First-principles data

compound; space group; functional; result
CeMgRhRu; #47; r²SCAN; "field gradient Vzz (Mg) -0.61 ×10²¹ V/m²; field gradient's asymmetry (Mg) 0.26; quadrupole coupling size (Mg) 2.94 MHz; highest NQR line (Mg) 0.870 MHz; field gradient Vzz (Ru) -11.5 ×10²¹ V/m²; field gradient's asymmetry (Ru) 0.47"
Ba2NiRuO6; R-3m; r²SCAN; mean spins with what they induce (Ni) 1.85 μB
BiFe6Y12; #204; r²SCAN; "electrons per atom (filled shells, Bi 6p) 3.9; band centre from the Fermi level (filled shells, Bi 6p) -3.05 eV"
LaCu4Zn2; I4/mmm; r²SCAN; "reflectance (450 nm) 55 %; reflectance (550 nm) 58 %; reflectance (633 nm) 63 %; reflectance (650 nm) 63 %"
CoMgP2Ru; #119; r²SCAN; formation energy -0.61 eV/atom
Mg3TiNi2; Fd-3m; r²SCAN; bulk modulus 86 GPa
Cl5CoCuTl; #1; HSE06; "sizes of the largest moments within atomic spheres (Co) 2.59 μB; sizes of the largest moments within atomic spheres (Cu) 0.66 μB; sizes of the largest moments within atomic spheres (Cl) 0.13 μB"
Au2CrFeS4; #164; r²SCAN; "energy above hull 35 meV/atom; cohesive energy 3.89 eV/atom; density 7.25 g/cm³; formation energy with spin-orbit coupling -0.530 eV/atom"